[r²SCAN] an extra Cu atom in amorphous GeSe2, charge -1, Fermi level at mid-gap, mean over cells' lowest sites (remark: not checked against measurements; a learned potential made the glass; the guest binds to a flaw of the glass in some cells): solution energy (against bulk Cu) = 0.04 eV, solution energy (against a free Cu atom) = -3.86 eV